Calculated properties

crystal & space group & functional & result \\
\hline
Ag3Bi3SnS8 & R-3m & r2SCAN + SOC & valence-band spin-splitting energy 0.00 meV; α (VB spin splitting) 0.00 eV Å; spin splitting of the conduction band 0.00 meV; conduction-band spin-splitting coefficient α 0.00 eV Å \\
Au1 In1 S2 & P2/c & r2SCAN + SOC & valence-band spin-splitting energy 0.00 meV; α (VB spin splitting) 0.00 eV Å; spin splitting of the conduction band 0.00 meV; conduction-band spin-splitting coefficient α 0.00 eV Å \\
Cl7 In1 Y2 & Pnma & r2SCAN + SOC & valence-band spin-splitting energy 0.00 meV; α (VB spin splitting) 0.00 eV Å; spin splitting of the conduction band 0.00 meV; conduction-band spin-splitting coefficient α 0.00 eV Å \\
ordered Hg$_{0.5}$Cd$_{0.5}$Se & Cm & r2SCAN + SOC & valence-band spin-splitting energy 6 meV; spin splitting of the conduction band 0.00 meV; conduction-band spin-splitting coefficient α 0.60 eV Å \\
C3H9In & R-3 & r2SCAN + SOC & valence-band spin-splitting energy 0.00 meV; α (VB spin splitting) 0.00 eV Å; spin splitting of the conduction band 0.00 meV; conduction-band spin-splitting coefficient α 0.00 eV Å \\
Au1 Br2 Cs6 H3 & C2/m & r2SCAN + SOC & valence-band spin-splitting energy 0.00 meV; α (VB spin splitting) 0.00 eV Å; spin splitting of the conduction band 0.00 meV; conduction-band spin-splitting coefficient α 0.00 eV Å \\
Br2 Cd1 I1 & P$\bar{1}$ & r2SCAN + SOC & valence-band spin-splitting energy 0.00 meV; α (VB spin splitting) 0.00 eV Å; spin splitting of the conduction band 0.00 meV; conduction-band spin-splitting coefficient α 0.00 eV Å \\
Cs2 F6 O2 & P1 & r2SCAN + SOC & valence-band spin-splitting energy 0.00 meV; spin splitting of the conduction band 0.00 meV \\
As3 Cd2 Na1 Zn2 & R$\bar{3}$m & r2SCAN + SOC & valence-band spin-splitting energy 0.00 meV; α (VB spin splitting) 0.00 eV Å; spin splitting of the conduction band 0.00 meV; conduction-band spin-splitting coefficient α 0.00 eV Å \\
Ag2ScAlTe4 & I-4 & r2SCAN + SOC & valence-band spin-splitting energy 87 meV; α (VB spin splitting) 0.23 eV Å; spin splitting of the conduction band 0.00 meV \\
Ge1 In1 S3 & C2/m & r2SCAN + SOC & valence-band spin-splitting energy 0.00 meV; α (VB spin splitting) 0.00 eV Å; spin splitting of the conduction band 0.00 meV; conduction-band spin-splitting coefficient α 0.00 eV Å \\
C$_{9}$H$_{9}$NO$_{3}$S & P$\bar{1}$ & r2SCAN + SOC & valence-band spin-splitting energy 0.00 meV; α (VB spin splitting) 0.00 eV Å; spin splitting of the conduction band 0.00 meV; conduction-band spin-splitting coefficient α 0.00 eV Å \\
Ca1 K1 O9 P3 & Pnma & r2SCAN + SOC & valence-band spin-splitting energy 0.00 meV; α (VB spin splitting) 0.00 eV Å; spin splitting of the conduction band 0.00 meV; conduction-band spin-splitting coefficient α 0.00 eV Å \\
Ba6 Na2 O15 Si4 & P2$_{1}$/c & r2SCAN + SOC & valence-band spin-splitting energy 0.00 meV; α (VB spin splitting) 0.00 eV Å; spin splitting of the conduction band 0.00 meV; conduction-band spin-splitting coefficient α 0.00 eV Å \\
C$_{12}$H$_{16}$Cu$_{2}$N$_{8}$ & Fdd2 & r2SCAN + SOC & valence-band spin-splitting energy 2 meV; spin splitting of the conduction band 0.00 meV \\
Al1 F6 Na1 Tl2 & R$\bar{3}$m & r2SCAN + SOC & valence-band spin-splitting energy 0.00 meV; α (VB spin splitting) 0.00 eV Å; spin splitting of the conduction band 0.00 meV; conduction-band spin-splitting coefficient α 0.00 eV Å \\
CaCdAsH & R-3m & r2SCAN + SOC & valence-band spin-splitting energy 0.00 meV; α (VB spin splitting) 0.00 eV Å; spin splitting of the conduction band 0.00 meV; conduction-band spin-splitting coefficient α 0.00 eV Å \\
Bi1 Br6 K3 & P2$_{1}$/c & r2SCAN + SOC & valence-band spin-splitting energy 0.00 meV; α (VB spin splitting) 0.00 eV Å; spin splitting of the conduction band 0.00 meV; conduction-band spin-splitting coefficient α 0.00 eV Å \\
PbBi2S4 & Pnma & r2SCAN + SOC & valence-band spin-splitting energy 0.00 meV; α (VB spin splitting) 0.00 eV Å; spin splitting of the conduction band 0.00 meV; conduction-band spin-splitting coefficient α 0.00 eV Å \\
O12 P4 Ti1 & C2/c & r2SCAN + SOC & valence-band spin-splitting energy 0.00 meV; α (VB spin splitting) 0.00 eV Å; spin splitting of the conduction band 0.00 meV; conduction-band spin-splitting coefficient α 0.00 eV Å \\
Ba2 Ce1 N6 Ta2 & I4/mmm & r2SCAN + SOC & valence-band spin-splitting energy 0.00 meV; α (VB spin splitting) 0.00 eV Å; spin splitting of the conduction band 0.00 meV; conduction-band spin-splitting coefficient α 0.00 eV Å \\
Bi1 O8 Sb1 Sc2 & Cmmm & r2SCAN + SOC & valence-band spin-splitting energy 0.00 meV; α (VB spin splitting) 0.00 eV Å; spin splitting of the conduction band 0.00 meV; conduction-band spin-splitting coefficient α 0.00 eV Å \\
Br8 Ca3 Rb2 & C2/m & r2SCAN + SOC & valence-band spin-splitting energy 0.00 meV; α (VB spin splitting) 0.00 eV Å; spin splitting of the conduction band 0.00 meV; conduction-band spin-splitting coefficient α 0.00 eV Å \\
LaBSe3 & P21/c & r2SCAN + SOC & valence-band spin-splitting energy 0.00 meV; α (VB spin splitting) 0.00 eV Å; spin splitting of the conduction band 0.00 meV; conduction-band spin-splitting coefficient α 0.00 eV Å \\
F1 O2 Sb1 & Pnna & r2SCAN + SOC & valence-band spin-splitting energy 0.00 meV; α (VB spin splitting) 0.00 eV Å; spin splitting of the conduction band 0.00 meV; conduction-band spin-splitting coefficient α 0.00 eV Å \\
Ag1 S4 Sc1 Zr1 & Imma & r2SCAN + SOC & valence-band spin-splitting energy 0.00 meV; α (VB spin splitting) 0.00 eV Å; spin splitting of the conduction band 0.00 meV; conduction-band spin-splitting coefficient α 0.00 eV Å \\
As4 Os1 Si4 & P1 & r2SCAN + SOC & valence-band spin-splitting energy 15 meV; α (VB spin splitting) 0.27 eV Å; spin splitting of the conduction band 30 meV \\
Na4SrCl6 & Cmcm & r2SCAN + SOC & valence-band spin-splitting energy 0.00 meV; α (VB spin splitting) 0.00 eV Å; spin splitting of the conduction band 0.00 meV; conduction-band spin-splitting coefficient α 0.00 eV Å \\
Ba3 Ir1 O6 Y1 & R$\bar{3}$c & r2SCAN + SOC & valence-band spin-splitting energy 0.00 meV; α (VB spin splitting) 0.00 eV Å; spin splitting of the conduction band 0.00 meV; conduction-band spin-splitting coefficient α 0.00 eV Å \\
Cu2 O3 Si1 & Cmc2$_{1}$ & r2SCAN + SOC & valence-band spin-splitting energy 0.00 meV; spin splitting of the conduction band 0.00 meV \\
C$_{14}$H$_{17}$NO$_{3}$ & Cc & r2SCAN + SOC & valence-band spin-splitting energy 0.00 meV; spin splitting of the conduction band 0.00 meV \\
I3 Y1 & R$\bar{3}$ & r2SCAN + SOC & valence-band spin-splitting energy 0.00 meV; α (VB spin splitting) 0.00 eV Å; spin splitting of the conduction band 0.00 meV; conduction-band spin-splitting coefficient α 0.00 eV Å \\